{"compound": "orthorhombic Ag2SiTe3", "space_group": "Imm2, orthorhombic", "method": "mBEEF", "remark": "doubtful: it includes the strain energy of another functional's geometry", "ΔHf [eV per atom]": -0.13}
{"compound": "Mg4HfZr3Ni8", "space_group": "I4/mmm", "method": "r²SCAN", "ΔHf [eV per atom]": -0.25}
{"compound": "orthorhombic NbTi2Si6", "space_group": "C222, orthorhombic", "method": "BEEF-vdW", "remark": "doubtful: it includes the strain energy of another functional's geometry", "ΔHf [eV per atom]": -0.53}
{"compound": "Mg2Ga2Al3", "space_group": "C2/m", "method": "r²SCAN+D3(BJ)", "remark": "doubtful: it includes the strain energy of another functional's geometry", "ΔHf [eV per atom]": -0.06}
{"compound": "Cr5Ir", "space_group": "P4/mmm", "method": "r²SCAN", "remark": "doubtful: it includes the strain energy of another functional's geometry", "ΔHf [eV per atom]": 0.10}
{"compound": "monoclinic Sn2Au3Pd4", "space_group": "C2/m, monoclinic", "method": "GGA-PBEsol", "ΔHf [eV per atom]": -0.36}
{"compound": "monoclinic SnTa2Te6", "space_group": "C2/m, monoclinic", "method": "PET-OMAD-S (machine-learned potential)", "remark": "doubtful: it includes the strain energy of another functional's geometry", "ΔHf [eV per atom]": -0.27}
{"compound": "monoclinic Co2TiSe3", "space_group": "P21/m, monoclinic", "method": "r²SCAN", "remark": "doubtful: it includes the strain energy of another functional's geometry", "ΔHf [eV per atom]": -0.68}
{"compound": "monoclinic Au3Pd2La2", "space_group": "C2/m, monoclinic", "method": "r²SCAN+SOC", "ΔHf [eV per atom]": -0.84}
{"compound": "tetragonal AlMg4Ca5", "space_group": "P4/mmm, tetragonal", "method": "HSE06", "remark": "doubtful: it includes the strain energy of another functional's geometry", "ΔHf [eV per atom]": -0.09}
{"compound": "PtAg3", "space_group": "I4/mmm", "method": "vdW-DF3-opt1", "remark": "doubtful: it includes the strain energy of another functional's geometry", "ΔHf [eV per atom]": 0.01}
{"compound": "monoclinic CoZrScSi2", "space_group": "C2/m, monoclinic", "method": "MACE-MPA-0 (machine-learned potential)", "ΔHf [eV per atom]": -0.89}
{"compound": "hexagonal Al3ZnMg3", "space_group": "P63/m, hexagonal", "method": "HSE06", "remark": "doubtful: it includes the strain energy of another functional's geometry", "ΔHf [eV per atom]": 0.01}
{"compound": "Zr4NiBi2", "space_group": "I4/mcm", "method": "MACE-MPA-0 (machine-learned potential)", "ΔHf [eV per atom]": -0.41}
{"compound": "LaPrMo4Si4C2", "space_group": "I4/mmm", "method": "GGA-PBEsol", "ΔHf [eV per atom]": -0.53}
{"compound": "orthorhombic SnGe2", "space_group": "Imma, orthorhombic", "method": "GGA-PBEsol", "ΔHf [eV per atom]": 0.05}